The (100) surface plane of orthorhombic Ag1 Br4 H2 Rb1 (space group I222, orthorhombic) (film 9.2 angstroms in thickness) was studied in TPSS (remark: doubtful: it includes the strain energy of another functional's geometry), where its γ_surf equals 0.15 J/m2.
Within GGA-PBEsol, TaPd2Zn (space group P4/mmm) is found to have a c13 of 158.7 GPa, a c33 of 249.6 GPa, a c44 of 112.1 GPa, a VRH Poisson's ratio of 0.318, an isotropic aggregate VP of 4.838 km/s and a transverse elastic wave velocity in the polycrystal of 2.501 km/s.
Within HSEsol, the (100) surface plane of tetragonal Ba1 Li2 Si1 Te4 (space group I-42m, tetragonal) (film 11.2 angstroms in thickness) is found to have a valence band maximum below the vacuum level of 5.98 eV.
The (100) surface plane of tetragonal ordered Ba0.5Ca0.5 (space group P4/nmm, tetragonal) (film 11.7 angstroms in thickness) was studied in r²SCAN, where its mean nearest-neighbour distance equals 4.038 Å, its film thickness measured between the outermost atomic centers equals 9.965 Å and its minimum atomic pair distance r_min equals 3.932 Å.
Within SevenNet-l3i5 (machine-learned potential), a neutral K vacancy in K2TeBr4I2 (space group I4/m) (36-atom cell, from the pure elements) is found to have a defect formation enthalpy ΔHf of 3.37 eV.
Cu substituting for Co in CoPt3 (space group Pm-3m) (1 in 8) was studied in HISS, where its density of states within about 0.4 eV of the Fermi energy equals 0.470 states/eV per atom, its DOS spin polarization near EF equals 4.99 %, its total spin magnetic moment of the cell equals 24.01 μB and its largest on-site spin moment equals 2.553 μB.
tetragonal Al1 Pt3 (space group I4/mcm, tetragonal) was studied in sX-LDA, where its density of states within about 0.4 eV of the Fermi energy equals 0.405 states/eV per atom.
cubic Ge1 Mn1 Rh1 Ti1 (space group F-43m, cubic) was studied in BEEF-vdW (remark: doubtful: the gap is so narrow that the bands may be inverted), where its mh* (harmonic average over directions) equals 0.243 m₀.
Within WC, monoclinic Ag1 B2 Ba2 S6 (space group C2/m, monoclinic) is found to have a calculated VBM–CBM gap of 0.00 eV.
Ca substituting for Au (next to 10 Au and 2 Sn) in Au5Sn (space group R32) (1 in 20) was studied in GGA-PBEsol, where its substitution energy E_sub equals -1.73 eV.
Mn_Re in rhombohedral Br6 K1 Re1 (space group R-3, rhombohedral) (substitution level 1/4) was studied in BLYP (remark: doubtful), where its total spin magnetic moment of the cell equals 8.118 μB and its largest on-site spin moment equals 3.032 μB.
The (100) surface plane of tetragonal Li1 S2 Y1 (space group I41/amd, tetragonal) (film 10.8 angstroms in thickness) was studied in GGA-PBEsol, where its calculated VBM–CBM gap equals 1.91 eV.
Within r2SCAN+SOC, In substituting for Zn (6-fold site) in Ca3PtZn8 (space group R-3m) (1 in 32) (remark: doubtful: it includes the strain energy of another functional's geometry) is found to have a substitution energy E_sub of 0.19 eV.
Within r²SCAN, Re_Si in chalcopyrite MgSiP2 (substitution level 1/8) is found to have a total spin magnetic moment of the cell of 0.997 μB and a largest on-site spin moment of 0.630 μB.
Within HSE, the (010) surface of Ba2Ir2BGe2 (space group C2/m) (10.7 Å film) (remark: doubtful: it includes the strain energy of another functional's geometry) is found to have a γ_surf of 1.13 J/m2.
Within HSE, H_i⁰ in monoclinic Ge3 Pd2 Sc2 (space group P21/m, monoclinic) (28-atom supercell, elemental reference states) (remark: doubtful: it includes the strain energy of another functional's geometry) is found to have a defect formation enthalpy ΔHf of 0.40 eV.
Within GGA-PBEsol, tetragonal Cd1 P2 Sn1 (space group P-4m2, tetragonal) is found to have an atomic volume of 24.9 Å^3/atom.
Within HSE03, V7W2Mo2 (space group C2/m) is found to have a density of states within about 0.4 eV of the Fermi energy of 0.964 states/eV per atom.
Va_Ag⁰ in rhombohedral Ag1 Ba1 Ga1 Mg1 (space group R3m, rhombohedral) (32-atom supercell) was studied in r²SCAN, where its mean radial displacement of the defect's first coordination shell (positive outward) equals -0.018 Å and its maximum host-atom displacement Δr_max equals 0.209 Å.
Within r²SCAN, the (11-20) surface of PdAu3In3Sn3 (space group P3m1) (8.9 Å film) is found to have a γ_surf of 0.74 J/m2.
Within DFT-LDA, tetragonal Ag1 Al3 Co3 Cu1 (space group P4mm, tetragonal) is found to have a calculated VBM–CBM gap of 0.00 eV.
Within vdW-DF-cx, orthorhombic Br2 O2 Os1 (space group Fmmm, orthorhombic) is found to have a calculated VBM–CBM gap of 0.00 eV.
monoclinic B15 Ga3 O2 P16 (space group Cm, monoclinic) (close dopant pair) was studied in GFN1-xTB (tight binding), where its density of states within about 0.4 eV of the Fermi energy equals 0.064 states/eV per atom.
The (101) surface of TiAu2 (space group I4/mmm) (15.8 Å film) was studied in r²SCAN, where its E_vac − EF equals 4.88 eV.
The (010) surface of Mg2Ir3Zn3 (space group Amm2) (17.8 Å film) was studied in r2SCAN+SOC, where its calculated VBM–CBM gap equals 0.00 eV.
Pb substituting for Ca (12-fold site) in Ca2AsH (space group Cmcm) (1 in 16) was studied in r²SCAN, where its cell length a equals 4.128 Å, its unit cell dimension b equals 12.76 Å, its c-axis lattice parameter equals 6.455 Å, its average distance from the dopant site to its 2 nearest neighbors equals 2.351 Å and its relative change in volume per atom equals 0.699 %.
Sb_Te in hexagonal K1 Te1 (space group P63/mmc, hexagonal) (substitution level 1/16) was studied in HLE16 (remark: doubtful), where its calculated largest energy gap near the Fermi level equals 0.752 eV.
orthorhombic Cu1 Ta1 V1 (space group Cmmm, orthorhombic) was studied in PET-OMAD-S (machine-learned potential), where its enthalpy of formation equals 0.07 eV/atom.
Ni substituting for Ca in CaF2 (space group Fm-3m) (1 in 8) was studied in HSE (remark: doubtful), where its calculated largest energy gap near the Fermi level equals 4.206 eV. As measured, undoped CaF2 (Fm-3m) has a band gap of 11.92 eV.
Within r²SCAN, Va_Ni⁰ in tetragonal Fe1 Ga1 Nb1 Ni1 (space group I-4m2, tetragonal) (32-atom supercell) is found to have a density of states within about 0.4 eV of the Fermi energy of 0.558 states/eV per atom.
Within r2SCAN+SOC, Va_Pd⁰ (site 3 of 5) in tetragonal Ag1 Nb1 Pd14 (space group P4/mmm, tetragonal) (32-atom supercell, elemental reference states) is found to have a defect formation enthalpy ΔHf of 1.51 eV.
Within GGA-PBEsol, AgCdGaTe3 (space group Cm) is found to have a calculated VBM–CBM gap of 0.00 eV.